Simulation summary

r2SCAN+D3(BJ) predicts that tetragonal Cu3SnO4 (No. 107) (remark: doubtful) has a formation enthalpy of -0.73 eV/atom.
DFT-r2SCAN gives neutral Ga_As in monoclinic Ga4N3As (No. 6) (32-atom cell) an average outward breathing displacement of the defect's nearest neighbours of -0.007 Å and a largest displacement magnitude among host-lattice atoms of 0.328 Å.
DFT-r2SCAN gives trigonal Sc3AsS2 (No. 164) a near-Fermi-level density of states (DOS, window half-width ≈ 0.4 eV) of 0.435 states/eV per atom.
DFT-HSE06 predicts that neutral v_Y (next to 4 Bi and 2 Se) in tetragonal Y5Bi4Se (No. 87) (30-atom cell) has a near-Fermi-level density of states (DOS, window half-width ≈ 0.4 eV) of 0.123 states/eV per atom.